Calculated properties

a mean-field microkinetic model on optB88-vdW//rev-vdW-DF2 (worse than guessing on published processes) gives Ni thermal ALD on the Ni(111) surface with sequential Ni(dmap)2, O₂ and CH₃OH pulses (doses: 10 Pa for 2 s then 100 Pa for 10 s then 100 Pa for 10 s, with 5 s purges, dmap: 1-dimethylamino-2-propoxide) (remark: this model missed its lab check; the model has no sink for the precursor's carbon, so any that stays limits growth; saturation is unsure, as dense layers rebuild the surface; no growth of Ni, with solid NiO favoured; that may be false, as this functional puts deposition too far uphill) a net number of Ni atoms deposited per unit area per cycle at 100 °C of 0.00 atoms/nm². a mean-field microkinetic model on RPBE//rev-vdW-DF2 (worse than guessing on published processes) gives thermal atomic layer deposition of NiSi on the Ni/Si-terminated NiSi(010) surface (axes b < a < c) using Ni(allyl)Cp followed by SiH₂Cl₂ (doses: 10 Pa for 2 s then 100 Pa for 10 s, with 5 s purges) (remark: this model missed its lab check; growth from the precursor alone may be false; the precursor already loosens a ligand as it lands; the model has no sink for the precursor's carbon, so any that stays limits growth; some by-products' volatility is assumed; saturation is unsure, as dense layers rebuild the surface; no growth of NiSi, with solid C favoured; that may be false, as this functional puts deposition too far uphill; not yet steady) a net number of Ni atoms deposited per unit area per cycle at 100 °C of 0.052 atoms/nm², a net number of Si atoms deposited per unit area per cycle at 100 °C of 0.026 atoms/nm², a net number of Ni atoms deposited per unit area per cycle at 200 °C of 0.014 atoms/nm² and a net number of Si atoms deposited per unit area per cycle at 200 °C of 0.00 atoms/nm².